r2SCAN gives Y₂Co₅B₄ [#69] a Curie transition temperature of 148 K, a molecular-field ordering temperature of 168 K, a paramagnetic Curie temperature θ_p of 168 K, an energy width of the spin-wave spectrum of 214 meV, a spin stiffness D of 1370 meV Å² and an exchange stiffness constant A_ex of 2.3 pJ/m.
r²SCAN+U gives CaEuTe₂ [#166] a paramagnetic Curie temperature θ_p of 8.7 K.
r²SCAN+SOC predicts that GdAg2InO4 [P-3m1] has an orbital magnetic moment of gadolinium with spins along [−0.06 −0.13 1] of 0.018 μB and an orbital moment per Gd atom (M ∥ a) of 0.016 μB.
r2SCAN predicts that LiAlB₂O₅ [#15] (at 300 K) has a grain-interior phonon thermal conductivity parallel to a at 100 nm grain size of 2.2 W/(m·K), an intragrain lattice thermal conductivity along b for a grain size of 100 nm of 2.3 W/(m·K) and a single-grain lattice thermal conductivity κ_l (c axis, 100 nm grain) of 2.9 W/(m·K).
r2SCAN gives K₃Eu(PO₄)₂ [#11] (at 300 K) a median free path ℓ of the phonons that carry heat of 6.8 nm and a median lifetime of heat-carrying phonons of 2.7 ps.
r²SCAN shifted to the HSE06 gap predicts that BiSc₂OsO₈ [#65] has a refractive index at 589 nm of 3.09.
r²SCAN+SOC gives LiCaMnCl₅ [#15] an orbital magnetic moment of manganese with spins along [1 0 0.31] of 0.005 μB and a Mn orbital moment for magnetization along the b axis of 0.004 μB.
r2SCAN gives Ir-193 Moessbauer spectrometry of BaIr₂GaP [#107] a quadrupolar splitting for Ir of 2.31 mm/s, an EFG tensor eigenvalue V_zz for Ir of 14.4 ×10²¹ V/m² and an Ir-site field-gradient asymmetry parameter of 0.51.